First-principles data

We ran DFT-r2SCAN on Mg2La3LuO8 (Amm2, orthorhombic) and found that its a is 5.456 angstrom, its lattice parameter b is 5.452 angstrom, its c is 12.29 angstrom, its crystallographic density Dx is 6.981 g/cm³ and its mean nearest-neighbour (NN) spacing is 2.087 angstrom. We ran DFT-PBEsol on VMnPt4Al2 (P4mm, tetragonal) (applied [100]–[001] shear of +0.75%) and found that its calculated bandgap energy is 0.0 eV. When C7H7ClO4 (P-1) is calculated with SevenNet-0+D3(BJ) (machine-learned potential), the formation energy is -0.6 eV/atom. We ran DFT-r2SCAN on CoNiCu3 (Cm) (+3.6% shear strain between [001] and [010]) and found that its N(E) within ~0.4 eV of EF is 0.567 states/eV per atom, its spin polarisation of the electronic states near the Fermi level is -49.26 % and its maximum local spin moment is 1.966 μB.